First-principles data

- Ti2NbPd9 in P4/mmm, #123, neutral Pd vacancy defect (site 4 of 4), 48 atoms/cell: MS-B86bl density of electronic states g(E) within roughly 0.4 eV on either side of the Fermi level 0.937 states/eV per atom
- YRh3Sn2 in P6mm, #183, neutral Rh-on-Sn antisite, 36 atoms/cell: DFT (LDA) density of electronic states g(E) within roughly 0.4 eV on either side of the Fermi level 0.537 states/eV per atom
- alpha-GeSe in Pnma, #62, substitutional Te impurity at the Ge site, substituted fraction x = 1/16: DFT (LDA) (remark: doubtful: it includes the strain energy of another functional's geometry) substitution energy 1.4 eV
- NiSn6Bi(110) in C2/m, #12, slab thickness = 10.3 Å: DFT-r2SCAN surface formation energy 0.5 J/m²
- CdHg2Zn2Se5(11-20) in R3m, #160, slab thickness = 8.4 Å: HISS IP 6.4 eV
- Sb3AsS6 in P21/m, Bi substituting for S (site 3 of 6), 1 in 24: MS-PBEl (remark: doubtful: it includes the strain energy of another functional's geometry) substitution energy 0.9 eV
- Ni6AlTe2 in Cm, #8: DFT-r2SCAN density of electronic states g(E) within roughly 0.4 eV on either side of the Fermi level 0.717 states/eV per atom
- Al5Sb3Te3 in Pmm2, #25, neutral Te-on-Sb antisite (site 2 of 2), 44-atom host supercell, chemical potentials taken from the elemental phases: AM05 (remark: doubtful: it includes the strain energy of another functional's geometry) ΔEf 0.6 eV
- Re6Fe6Al3Ga in Fmm2, #42: PET-OMat-S (machine-learned potential) bulk modulus B0 192 GPa
- Ti3Si2 in P4/mbm, neutral N interstitial, 30-atom cell: MS1 density of electronic states g(E) within roughly 0.4 eV on either side of the Fermi level 0.592 states/eV per atom
- HfPd2In in P4/mmm, (110) surface, 9.5 Å film: DFT-PBEsol E_vac − EF 4.3 eV
- Fe3Pd5(110) in P4/mmm, #123, slab thickness = 5.7 Å: DFT-HSE06 calculated electronic band gap 0.0 eV
- HfRu2Si2 in I4/mmm, #139, substitutional Ga impurity at the Si site, substituted fraction x = 1/10: DFT-r2SCAN density of electronic states g(E) within roughly 0.4 eV on either side of the Fermi level 0.371 states/eV per atom
- Y3NiIn5(10-10) in P-62m, #189, slab thickness = 19.1 Å: DFT-r2SCAN average distance from each atom to its closest neighbor 2.861 Å, film thickness t from the outermost nuclear positions 17.77 Å, min. internuclear distance 2.745 Å
- BeZn4Se3Te2 in Imm2, #44: r²SCAN+SOC (remark: doubtful: it includes the strain energy of another functional's geometry) enthalpy of formation -0.7 eV per atom
- Pt2AgSn4 in R-3m, #166, substitutional Ga impurity at the Sn site (4-fold site), substituted fraction x = 1/16: rev-vdW-DF2 density of electronic states g(E) within roughly 0.4 eV on either side of the Fermi level 0.359 states/eV per atom
- ZrTi5Ge3 in Amm2, #38: OFR2 (remark: doubtful: it includes the strain energy of another functional's geometry) enthalpy of formation -0.6 eV per atom
- PtAu4(101) in I4/m, #87, slab thickness = 3.4 Å: DFT-r2SCAN E_vac − EF 5.3 eV
- BaPb2SrO4 in Cmmm, #65: DFT (LDA) mean atomic volume 17 Å3/atom
- HfSn2SiO8(001) in Immm, #71, slab thickness = 10.0 Å: DFT-r2SCAN EA 5.0 eV
- CrCo(001) in Pmma, #51, slab thickness = 17.2 Å: MEAM (force field) surface formation energy 1.8 J/m²
- MgZn2Se2Te in Cm, (010) surface, 4.2 Å film: DFT-PBEsol calculated direct band gap 2.590 eV
- Zr10AlSn5 in C2/m, close pair: DFT-HSE06 (remark: doubtful: it includes the strain energy of another functional's geometry) pair association energy (negative favors association) -0.021 eV
- RbMgIrCl6 in P312, #149, neutral Kr interstitial, 27 atoms/cell: DFT-r2SCAN maximum displacement of a host atom from its unrelaxed position 0.249 Å
- SrCu4As2 in P42/mnm, #136, neutral Sr vacancy defect, 28-atom host supercell, chemical potentials taken from the elemental phases: r²SCAN+SOC (remark: doubtful: it includes the strain energy of another functional's geometry) ΔEf 3.4 eV
- Ir3CuZn4(100) in I4/mmm, #139, slab thickness = 6.3 Å: DFT-r2SCAN surface formation energy 1.8 J/m²
- HfNiSi3 in Cmmm, #65: vdW-DF2 density of electronic states g(E) within roughly 0.2 eV on either side of the Fermi level 0.200 states/eV per atom
- PtPdSi2 in Pmc21, #26: DFT (LDA) (remark: doubtful: it includes the strain energy of another functional's geometry) enthalpy of formation -0.7 eV per atom
- MgCdZn2TeSe3 in Pm: PET-OMat-S+D3(BJ) (machine-learned potential) bulk modulus B0 50 GPa
- RuTlOCl4 in C2/m, #12, two-dimensional crystal, N = 2 layers: rVV10 density of electronic states g(E) within roughly 0.2 eV on either side of the Fermi level 0.472 states/eV per atom
- Ni7PtAl4 in Pm: DFT-PBEsol enthalpy of formation -0.6 eV per atom
- AgAs2 in P21/c, #14: DFT-PBEsol directionally averaged hole effective mass (harmonic mean) 0.340 mₑ, G_VRH 21.43 GPa, VRH-averaged elastic modulus E 57.59 GPa, Poisson's ratio (Hill) 0.344, isotropic aggregate VP 3.735 km s⁻¹